DFT results

* amorphous Al2O3 bearing 7.2 fluorine atoms per square nanometer, surface Al atom (bonded to 3 O and F, and to Cl of the adsorbate; 3.0 Å below the adsorbate-free surface's top heavy atom) beside intact adsorbed TiCl4, θ = 0.90 nm⁻²: HSE06 ΔSCF on r2SCAN+rVV10 geometries (remark: its lab check passed, but had no case like this; one small patch, and a learned potential made the glass; the surface is metastable, as it has a lower form; partly dissociated, with a bond stretched by over 18%; a bond of the surface opens) Al 2p3/2 core-level shift with respect to the substrate line -0.03 eV